alpha-Al2O3 [R-3c], interstitial C, charge 0 by r²SCAN => Bader charge of O (one atom 2.6 Å from the defect's centre) -1.68 e, Bader charge of O (mean over 3 atoms 2.7 Å from the defect's centre) -1.67 e, Bader charge of O (one atom 2.8 Å from the defect's centre) -1.67 e, Bader charge of Al (one atom 2.9 Å from the defect's centre) 2.51 e, Bader charge of O (one atom 3.0 Å from the defect's centre) -1.66 e, Bader charge of O (one atom 4.0 Å from the defect's centre) -1.67 e
Ti [P6$_{3}$/mmc], Mn dissolved by RPBE on r2SCAN geometries (remark: the same calculation in r2SCAN missed its lab check) => equilibrium activation energy of diffusion as an interstitial, from its most stable site 1.26 eV